DFT results

Mo(110) on top of ZnAl₂O₄(110); r2SCAN+rVV10; closest atomic contact across the interface: 2.15 Å; interface dipole Δ: -0.350 eV
Fm-3m Ag(110) on Pnma YScO3(001); r2SCAN+rVV10 (remark: this method failed a lab check: work of separation); work per unit area to separate the interface into two free surfaces: 1.02 J/m^2
Ba₅Ta₄O₁₅(0001) with a HfSe₂(0001) overlayer; r2SCAN+rVV10 with HSE06 band edges; band offset VBM(HfSe₂) − VBM(Ba₅Ta₄O₁₅): 0.222 eV; band offset CBM(HfSe₂) − CBM(Ba₅Ta₄O₁₅): -3.13 eV
tetragonal ZrO₂(001) with a monoclinic HfZrO₄(001) [ferroelectric hafnia (100)] overlayer; r2SCAN+rVV10 with HSE06 band edges; band offset VBM(HfZrO₄) − VBM(ZrO₂): 0.328 eV; band offset CBM(HfZrO₄) − CBM(ZrO₂): 0.355 eV